First-principles data

harmonic transition-state theory on optB88-vdW//rev-vdW-DF2 predicts that the reaction Ir(MeCp)(cod)* → Ir(MeCp)* + cod* on Ir(211) precovered with 7.7 NH per nm² (1.82 nm² cell, cod: 1,5-cyclooctadiene) (remark: the same calculation in rev-vdW-DF2 missed its lab check on clean surfaces' barriers; DFT didn't follow the whole path; may be too fast, as any rise to the separated fragments isn't counted) has a log10 of the forward rate constant in s⁻¹ (200 °C) of -1.9, a log10 of the forward rate constant in s⁻¹ (300 °C) of 0.8, a log10 of the forward rate constant in s⁻¹ (400 °C) of 2.8 and a log10 of the reaction probability per collision from the gas (300 °C, if the layer doesn't block it) of -6.4.
harmonic transition-state theory on rev-vdW-DF2 predicts that the reaction Co(tmeda)* → Co* + tmeda* on Si-terminated CoSi2(111) precovered with 2.7 Co per nm² (1.12 nm² cell, tmeda: tetramethylethylenediamine) (remark: this method missed its lab check on clean surfaces' barriers; the barrier may be far too high, as the path may not begin at the reactant's lowest pose; the barrier may be far too high, as the top wasn't joined to the reactant; no saddle, as the path falls straight to the products) has a log10 of the forward rate constant in s⁻¹ (200 °C) of 3.5, a log10 of the forward rate constant in s⁻¹ (300 °C) of 5.2, a log10 of the forward rate constant in s⁻¹ (400 °C) of 6.4 and a log10 of the backward rate constant in s⁻¹ (300 °C, per site at unit coverages) of 5.5.
harmonic transition-state theory on RPBE//rev-vdW-DF2 predicts that the reaction CH3CH2CH2CH* → CH3CH2CH2C* + H* on Rh(100) has a log10 of the forward rate constant in s⁻¹ (200 °C) of 12.7, a log10 of the forward rate constant in s⁻¹ (300 °C) of 12.8, a log10 of the forward rate constant in s⁻¹ (400 °C) of 12.8 and a log10 of the backward rate constant in s⁻¹ (300 °C, per site at unit coverages) of 5.8.
harmonic transition-state theory on optB88-vdW//rev-vdW-DF2 gives the reaction CH3CH2CH2N(CH3)CH3* → CH3CHCH2N(CH3)CH3* + H* on Al-terminated Ni2Al3(10-11) (remark: the same calculation in rev-vdW-DF2 missed its lab check on barriers) a log10 of the forward rate constant in s⁻¹ (200 °C) of 3.1, a log10 of the forward rate constant in s⁻¹ (300 °C) of 4.6, a log10 of the forward rate constant in s⁻¹ (400 °C) of 5.8, a log10 of the backward rate constant in s⁻¹ (300 °C, per site at unit coverages) of -2.0 and a log10 of the reaction probability per collision from the gas (300 °C) of -3.1.
harmonic transition-state theory on r²SCAN+rVV10//rev-vdW-DF2 gives the reaction Pt(CH2CHCH2)(CH2CHCH)* → Pt(CH2CHCH2)* + CH2CHCH* on Si-terminated PtSi(011) (axes b < a < c) (remark: the same calculation in rev-vdW-DF2 missed its lab check on barriers; the barrier may be far too high, as the path may not begin at the reactant's lowest pose) a log10 of the forward rate constant in s⁻¹ (200 °C) of 8.3, a log10 of the forward rate constant in s⁻¹ (300 °C) of 9.1, a log10 of the forward rate constant in s⁻¹ (400 °C) of 9.7 and a log10 of the backward rate constant in s⁻¹ (300 °C, per site at unit coverages) of 5.5.
harmonic transition-state theory on r²SCAN+rVV10//rev-vdW-DF2 gives the reaction Co(iPr-amd)2* → Co(CH3CH(CH3)NC(CH3)NC(CH3)CH3)(iPr-amd)* + H* on Co/Si-terminated CoSi(100) precovered with 10.2 H per nm² (1.56 nm² cell, iPr-amd: N,N'-diisopropylacetamidinate) (remark: the same calculation in rev-vdW-DF2 missed its lab check on clean surfaces' barriers; the energy of spin polarization is rev-vdW-DF2's; close to its periodic image, so may depend on the cell's size; the barrier may be far too high, as the path may not begin at the reactant's lowest pose; the slab's lower magnetic state isn't used; may be too fast, as any rise to the separated fragments isn't counted; may be bound too weakly, as this method favours another spin) a log10 of the forward rate constant in s⁻¹ (200 °C) of 4.1, a log10 of the forward rate constant in s⁻¹ (300 °C) of 5.6 and a log10 of the forward rate constant in s⁻¹ (400 °C) of 6.7.
harmonic transition-state theory on RPBE//rev-vdW-DF2 gives the reaction AlH3(N(CH3)3)* → AlH2(N(CH3)3)* + H* on Al/Sc-terminated Al3Sc(111) precovered with 5.2 I per nm² (1.16 nm² of surface per periodic cell) (remark: the layer rearranges into a higher form than its reference, and a lower one may exist; may be too fast, as any rise to the separated fragments isn't counted; the reactant is unbound in this method, so this means little) a log10 of the forward rate constant in s⁻¹ (200 °C) of 11.2, a log10 of the forward rate constant in s⁻¹ (300 °C) of 11.4 and a log10 of the forward rate constant in s⁻¹ (400 °C) of 11.5.
harmonic transition-state theory on r²SCAN+rVV10//rev-vdW-DF2 predicts that the reaction Cu(hfac)(vtms)* + H* → Cu(vtms)* + Hhfac* on Al/Cu-terminated θ-CuAl2(101) (Hhfac: hexafluoroacetylacetone (enol), hfac: hexafluoroacetylacetonate, vtms: vinyltrimethylsilane, SiC5H12) (remark: the same calculation in rev-vdW-DF2 missed its lab check on barriers; only an estimate, as no saddle converged) has a log10 of the forward rate constant in s⁻¹ (200 °C, per site at unit coverages) of 1.1, a log10 of the forward rate constant in s⁻¹ (300 °C, per site at unit coverages) of 3.3, a log10 of the forward rate constant in s⁻¹ (400 °C, per site at unit coverages) of 4.8 and a log10 of the backward rate constant in s⁻¹ (300 °C, per site at unit coverages) of 0.3.
harmonic transition-state theory on RPBE//rev-vdW-DF2 predicts that the reaction CHCHC* → CHC* + CH* on Al-terminated D023-ZrAl3(110) has a log10 of the forward rate constant in s⁻¹ (200 °C) of -1.5, a log10 of the forward rate constant in s⁻¹ (300 °C) of 1.1, a log10 of the forward rate constant in s⁻¹ (400 °C) of 2.9 and a log10 of the backward rate constant in s⁻¹ (300 °C, per site at unit coverages) of 5.5.
harmonic transition-state theory on rev-vdW-DF2 gives the dissociation of SiBr2I2* into SiBrI2* and Br* on the Si-terminated HfSi(210) surface (lattice parameters b < c < a) (remark: this method missed its lab check on barriers; an adsorbate has partly split; it probably has a faster way to split) a log10 of the forward rate constant in s⁻¹ (200 °C) of 10.5, a log10 of the forward rate constant in s⁻¹ (300 °C) of 10.8 and a log10 of the forward rate constant in s⁻¹ (400 °C) of 11.0.
harmonic transition-state theory on RPBE//rev-vdW-DF2 gives the reaction RuF5* → RuF4* + F* on Ru/Si-terminated CsCl-type RuSi(110) precovered with 7.2 CH3 per nm² (0.97 nm² cell) (remark: the surface itself rearranges; the layer rearranges into a higher form than its reference, and a lower one may exist; the saddle has no imaginary mode on a rigid slab; the saddle is mainly another motion than the bond's breaking; may be too fast, as any rise to the separated fragments isn't counted) a log10 of the forward rate constant in s⁻¹ (200 °C) of 8.7, a log10 of the forward rate constant in s⁻¹ (300 °C) of 9.5 and a log10 of the forward rate constant in s⁻¹ (400 °C) of 10.1.
harmonic transition-state theory on rev-vdW-DF2 predicts that the reaction H2* → 2 H* on Ni-precovered (13.0 nm⁻²), Si-terminated NiSi2(111) (1.15 nm² of surface per periodic cell) (remark: this method missed its lab check on clean surfaces' barriers) has a log10 of the forward rate constant in s⁻¹ (200 °C) of 8.2, a log10 of the forward rate constant in s⁻¹ (300 °C) of 9.0, a log10 of the forward rate constant in s⁻¹ (400 °C) of 9.5, a log10 of the backward rate constant in s⁻¹ (300 °C, per site at unit coverages) of 11.5 and a log10 of the reaction probability per collision from the gas (300 °C) of -1.0.
harmonic transition-state theory on r²SCAN+rVV10//rev-vdW-DF2 predicts that the reaction ZrCp2Cl* → ZrCpCl* + (Cp)* on Si-terminated ZrSi2(021) (axes c < a < b) (remark: the same calculation in rev-vdW-DF2 missed its lab check on barriers; DFT didn't follow the whole path) has a log10 of the forward rate constant in s⁻¹ (200 °C) of 1.8, a log10 of the forward rate constant in s⁻¹ (300 °C) of 3.9, a log10 of the forward rate constant in s⁻¹ (400 °C) of 5.3 and a log10 of the backward rate constant in s⁻¹ (300 °C, per site at unit coverages) of -1.2.
harmonic transition-state theory on optB88-vdW//rev-vdW-DF2 gives the surface reaction Si2H6* + Br* → SiH3SiH2* + HBr* on ScSi(010) (setting c < a < b) with a mixed Sc/Si surface termination (remark: the same calculation in rev-vdW-DF2 missed its lab check on barriers; no saddle, and the path may rise further) a log10 of the forward rate constant in s⁻¹ (200 °C, per site at unit coverages) of -18.1, a log10 of the forward rate constant in s⁻¹ (300 °C, per site at unit coverages) of -12.3, a log10 of the forward rate constant in s⁻¹ (400 °C, per site at unit coverages) of -8.2 and a log10 of the backward rate constant in s⁻¹ (300 °C, per site at unit coverages) of 7.3.
harmonic transition-state theory on rev-vdW-DF2 predicts that the reaction Ru(tmm)(CO)3* → Ru(CO)3* + tmm* on Ru(10-15) precovered with 8.9 O per nm² (1.69 nm² cell, tmm: trimethylenemethane) (remark: this method missed its lab check on clean surfaces' barriers; the layer rearranges into a higher form than its reference, and a lower one may exist; an adsorbed state may be short-lived; the layer has a lower arrangement that the search missed; the search may have missed a lower arrangement of the layer; may be too fast, as any rise to the separated fragments isn't counted) has a log10 of the forward rate constant in s⁻¹ (200 °C) of 2.1, a log10 of the forward rate constant in s⁻¹ (300 °C) of 4.2 and a log10 of the forward rate constant in s⁻¹ (400 °C) of 5.7.
harmonic transition-state theory on r²SCAN+rVV10//rev-vdW-DF2 predicts that HCHO* dissociation to CH2* and O* on the PhEt-covered Mo(110) surface (1.7 PhEt/nm²) (1.75 nm² cell, PhEt: ethylbenzene) (remark: the same calculation in rev-vdW-DF2 missed its lab check on clean surfaces' barriers; the search may have missed a lower arrangement of the layer) has a log10 of the forward rate constant in s⁻¹ (200 °C) of 8.6, a log10 of the forward rate constant in s⁻¹ (300 °C) of 9.4, a log10 of the forward rate constant in s⁻¹ (400 °C) of 10.0 and a log10 of the backward rate constant in s⁻¹ (300 °C, per site at unit coverages) of -7.0.